DFT results

Formula  Symmetry  Theory  Spectral extent of optical hyperbolicity [eV]  Average interband contribution to Im(ε) in the 800–2500 nm range
Y4MgCu3  Pmmm  r²SCAN  0.00  34